DFT results

amorphous sp²-bonded BN, reaction B-N + HF → B-F + H-N of one molecule with one B-N bond, at one 1.46 Å bond picked as typical, with the attacked B bonded to 3 N, and the leaving N to 3 B at angles of 121° and 129° to the bond, with the molecule beside it, before it reacts by r2SCAN+rVV10 (remark: the glass is a bond-switching model) => B–N distance for the scissile bond (attacked to departing atom) 1.46 Å, interatomic distance from the attacked B center to the F of the reacting molecule 2.56 Å, F–H distance (F from the molecule, H the transferred atom) 0.96 Å, distance between the leaving-group nitrogen and the transferring hydrogen 3.65 Å
amorphous SiBCN with 8% H (modelled as Si28B24N54C8H10), reaction B-N + HF → B-F + H-N of one molecule with one B-N bond, at one 1.45 Å bond picked for a low transition state and for a low product, with the attacked B bonded to 3 N, and the leaving N to 1 H and 2 B at angles of 104° and 118° to the bond, with the molecule beside it, before it reacts by r2SCAN+rVV10 (remark: the glass is a bond-switching model) => B–N distance for the scissile bond (attacked to departing atom) 1.45 Å, interatomic distance from the attacked B center to the F of the reacting molecule 2.66 Å, F–H distance (F from the molecule, H the transferred atom) 0.98 Å, distance between the leaving-group nitrogen and the transferring hydrogen 2.41 Å